Q: What does vdW-DF-C09 give for the (10$\bar{1}$1) surface of rhombohedral Pt$_4$Ag (space group R$\bar{3}$m) (9.5 Å film) (remark: doubtful: it includes the strain energy of another functional's geometry)?
A: The surface energy is 2.34 J/m².

Task: estimate the r2SCAN+SOC result for WPd2Ag (space group P4/mmm).
Answer: density of states within about 0.4 eV of the Fermi level 0.520 states/eV per atom

Q: What does HSE06 give for the (11$\bar{2}$0) surface of hexagonal FrScSe$_2$ (space group P6$_3$/mmc) (6.0 Å film)?
A: The theoretical band gap is 2.17 eV.

Q: What does HISS give for the (010) surface of NbVO5 (space group P21/m) (7.4 Å film)?
A: The theoretical band gap is 4.16 eV.

Task: estimate the r2SCAN result for tetragonal Hf$_3$RuCu$_2$ (space group P4/mmm).
Answer: lattice constant a 3.224 Å and lattice constant c 9.640 Å

Q: What does PBEsol give for a neutral Y vacancy in YPtZnAl2 (space group I4mm) (25-atom cell, from the pure elements)?
A: The formation energy is 4.08 eV.

Task: estimate the SG4 result for a neutral Se antisite on the Cd site in orthorhombic Pb$_2$CdSe$_2$Te (space group Immm) (30-atom cell, from the pure elements) (remark: doubtful: it includes the strain energy of another functional's geometry).
Answer: formation energy 1.54 eV

Task: estimate the mBEEF result for a neutral Ta antisite on the Nb site in rhombohedral TiTa$_2$NbC$_3$ (space group R3m) (28-atom cell).
Answer: density of states within about 0.4 eV of the Fermi level 0.461 states/eV per atom

Q: What does r2SCAN give for Ge substituting for Se in PbSe2 (space group I4/mcm) (1 in 16)?
A: The lattice constant a is 6.462 Å, the lattice constant c is 7.808 Å, the mean distance from the doped site to its nearest neighbour is 2.369 Å and the change in volume per atom is -0.440 %.

Task: estimate the B3PW91 result for a neutral interstitial Li atom in monoclinic Zn$_2$Ti$_3$O$_8$ (space group C2/m) (26-atom cell) (remark: doubtful).
Answer: net spin moment of the cell 0.499 μB and largest spin moment on one atom 0.218 μB

Q: What does r2SCAN give for a neutral Nb vacancy in rhombohedral Nb$_3$N$_2$ (space group R$\bar{3}$c) (40-atom cell, Nb-rich)?
A: The formation energy is 2.16 eV.

Q: What does PBEsol give for the (100) surface of orthorhombic Rb$_2$NiAs$_2$ (space group Cmcm) (13.5 Å film)?
A: The mean distance to the nearest neighbour is 2.731 Å, the distance between the film's outermost nuclei is 12.25 Å and the shortest distance between two atoms is 2.313 Å.